First-principles data

| Formula | Space group | Theory | low-frequency dielectric constant |
|---|---|---|---|
| Ca6HfO8 | Fm-3m, cubic | r2SCAN | 12 |
| LaCoF5 | C2/c, monoclinic | r2SCAN+U and HSE06 | 8 |